DFT results

[PBEsol] α-cristobalite SiO2(101) surface with 4.9 single silanol groups per nm², band of the O-H stretch of hydrogen-bonded OH bonded to Si (the higher in wavenumber of 2 such; one mode per cell) at the reacting site after the step O-H* + SiPh(OMe)3 → O-SiPh(OMe)2* + MeOH, lateral cell size 1.6 nm² (remark: such values missed their lab check in r2SCAN+rVV10; the product may have lower forms): ν̃_harm = 3334 1/cm
[r2SCAN] reduced-density amorphous InGaZnO4 (ρ = 5.53 g cm⁻³), O atom (bonded to 1 In and 2 Ga; 3.82 Å from the defect) at an O vacancy holding one H (charge -1; as H on metal; the missing O was bonded to 1 Ga and 2 Zn; nearest metals Zn at 1.8 Å, Zn at 2.5 Å, Ga at 2.7 Å, Zn at 3.4 Å and Ga at 3.8 Å) (remark: not checked against measurements; a learned potential made the glass; metals trap two of the electrons, and in HSE06 such forms are almost never as stable as charge +1; without the cell's charged background, about 0.2 eV higher per unit of positive charge; with the core hole its sign may differ): initial-state O 1s binding energy relative to the average for oxygen in the defect-free film = 0.10 eV, initial-state O 1s core-level shift (CLS) from the same atom's binding energy in the pristine structure = -0.01 eV
[r²SCAN+rVV10] a single Mo adatom on one layer of pseudomorphic Ag on Mo(110) (remark: the clean slab's structure differs between functionals; the added element's arrangement is assumed): minimum adatom–Ag distance at the TS of the lowest-barrier hop = 2.75 Å, adatom height at the transition state of the easiest hop, relative to the clean surface's outermost atom = 2.27 Å, q_Bader(TS), lowest-barrier hop = 0.36 e, absolute value of the Hirshfeld-projected spin moment on the adatom, easiest-hop TS = 4.60 μB
[r2SCAN] In-Zn-O in the amorphous phase (In:Zn at. ratio 1:3), O atom (bonded to 2 In and 1 Zn at 1.93 to 2.14 Å), defect-free, melt-quenched sample 2 (remark: such values missed their lab check; a learned potential made the glass): C_Q(¹⁷O) = 4.67 MHz, EFG asymmetry parameter η = 0.26